ZnCd3Te4 (space group P3m1) | LDA (remark: without LO-TO splitting) | highest phonon wavenumber at q = 0 (without LO–TO splitting) 194 cm^-1
GePbC3 (space group R-3m) | r²SCAN+rVV10 (remark: without LO-TO splitting) | highest phonon wavenumber at q = 0 (without LO–TO splitting) 1067 cm^-1
InGa₅AlAs₇ (space group R3m, no. 160) | PBEsol (remark: without LO-TO splitting) | highest phonon wavenumber at q = 0 (without LO–TO splitting) 364 cm^-1
SnGe3C2 (space group Cm), at 2 GPa | SevenNet-0 (machine-learned potential) (remark: doubtful: it relaxed to a cell whose proportions differ from the given one's by over 8%; without LO-TO splitting) | highest phonon wavenumber at q = 0 (without LO–TO splitting) 1058 cm^-1